The band of the C-H stretch of CH3 bonded to C (one mode per cell) at the reacting site after the step Hf(NEtMe)4 → Hf(NEtMe)3* + NEtMe* on clean Ge(100)-p(2×2) with buckled dimers (1.3 nm² surface cell) was studied in rev-vdW-DF2 (remark: the product may have lower forms), where its mean length of the stretching bonds equals 1.103 Å.

Within binary-encounter-Bethe (BEB) theory on G0W0 levels//ωB97X-D3(BJ), gaseous ZnMePh (name: methyl(phenyl)zinc) (remark: not checked against measurements) is found to have an electron-impact ionization rate coefficient (Maxwellian electrons, kT = 2 eV) of 7.6e-16 m³/s, an electron-impact ionization rate coefficient (Maxwellian electrons, kT = 3 eV) of 5.3e-15 m³/s, an electron-impact ionization rate coefficient (Maxwellian electrons, kT = 5 eV) of 3.1e-14 m³/s and an electron-impact ionization rate coefficient (Maxwellian electrons, kT = 10 eV) of 1.5e-13 m³/s.

The reaction Ge-O + HBr → Ge-Br + H-O of one molecule with one Ge-O bond in glassy GeO₂ (for one 1.74 Å Ge–O bond chosen for its low-energy transition state, attacked Ge coordinated by 4 O, leaving O by 2 Ge, Ge–O–Ge angle 131°) was studied in r2SCAN+rVV10 (remark: a learned potential made the glass; rough, as the saddle's unstable mode wasn't resolved; the attacked bond doesn't fully break; a higher saddle may lie on the way), where its zero-point correction to the transition-state energy (relative to the free gas and the empty glass) equals 0.00 eV.

The Ti-Si pair (Ti_Si–Si_N) in beta-Si₃N₄ in P6₃/m, #176 (charge 0, spin 1/2, on the N site with 3 Si at a mean 1.73 Å, about Cs symmetry, nucleus: Ti with 4 N at 2.15 to 2.52 Å and 1 Si at 2.32 Å, part of the defect and with the most spin) was studied in r2SCAN on HSE06 geometries (remark: not checked against measurements), where its quadrupole coupling eQVzz/h of ⁴⁷Ti equals 66.8 MHz.

amorphous MoN with one added Ta atom (relaxed from the largest voids, site-averaged) was studied in DFT (r2SCAN) (remark: this method missed its lab check; a learned potential made the glass; some hops end in hardly any well; an estimate, as the glass settled further at some sites; other atoms move most in some hops; single hops understate the barrier to diffusion), where its solution energy at the easiest hop's saddle (against bulk Ta) equals 0.58 eV.

the third transition state in the aqueous cleavage of the B-O bond of B(OH)2-OSi(OH)3 (a cluster model of borosilicate glass) by HF (6 further explicit waters, etchant at 1 mol/L, associative path; at this point: B-O breaks) was studied in B3LYP-D4/C-PCM, where its B-O distance (bond to the leaving group) equals 1.941 Å and its magnitude of the imaginary frequency equals 205 cm-1.

S on O's site next to Sr on Hf's site in monoclinic HfO2 in P21/c (charge -2, on the O site with 3 Hf at 2.04 to 2.14 Å) was studied in DFT (r2SCAN) (remark: such values missed their lab check, which had only other elements; the frozen core may make Hf's shifts 10 to 20% too large), where its initial-state Hf 4f binding-energy shift from the perfect crystal (one atom 2.7 Å from the defect's centre) equals -0.50 eV, its initial-state Hf 4f binding-energy shift from the perfect crystal (one atom 2.8 Å from the defect's centre) equals -0.48 eV and its initial-state Hf 4f binding-energy shift from the perfect crystal (one atom 4.0 Å from the defect's centre) equals -0.31 eV.

Within r2SCAN on HSE06 geometries, the Si-Ga pair (Si_Al–Ga_Al) in θ-Al₂O₃ (charge 0, spin 1/2, on the Al site with 4 O at a mean 1.77 Å and the Al site with 4 O at a mean 1.77 Å, about C1 symmetry, nucleus: Al with 6 O at 1.80 to 2.02 Å, 3.28 Å from the atom with the most spin) (remark: this charge is never the stable one; the isotropic part lacks core polarization) is found to have an isotropic ²⁷Al hyperfine coupling a of 72.9 MHz and an axial ²⁷Al hyperfine coupling b (A∥ = a + 2b) of 3.55 MHz.